DFT results

| compound | case | theory | remark | equilibrium coverage at 200 °C and 10 Pa NH₃ [per nm²] | equilibrium coverage at 300 °C and 10 Pa NH₃ [per nm²] | equilibrium coverage at 400 °C and 10 Pa NH₃ [per nm²] |
|---|---|---|---|---|---|---|
| an adlayer of NH3 on Al/Cu-terminated η2-CuAl(001) (axes b < c < a) | 1.23 nm² cell | harmonic free energies on RPBE//rev-vdW-DF2 | not checked against measurements; rough, and ignores reactions | 0.0 | 0.0 | 0.0 |